[DFT (r2SCAN)] Ca2LaZn (P4mm, tetragonal): ⟨V_Bader⟩(Ca) = 26.8 Å3, ⟨V_Bader⟩(La) = 43.1 Å3, ⟨V_Bader⟩(Zn) = 38.6 Å3